At the r²SCAN level, interstitial H near the interface of SiO2 on relaxed Si0.75Ge0.25(001) (8.6 Å into the Si0.75Ge0.25 from interface 1, bonded to 2 Si at charge +1, bonded to 1 Si at charge -1) (remark: one site in one model; a metastable level in HSE06; its depth differs with its charge; the same calculation in HSE06 missed its lab check) shows a (0/-1) charge transition level above the VBM of Si0.75Ge0.25 of 0.15 eV.

At the TASK level, N on Si's site near the interface of pseudomorphic Si0.75Ge0.25 on Si(001) (7.9 Å into the Si0.75Ge0.25 from interface 1, at a site bonded to 1 Ge + 3 Si) (remark: one site in one model; the same calculation in HSE06 missed its lab check) shows a (0/-1) charge transition level above the VBM of Si0.75Ge0.25 of 0.48 eV.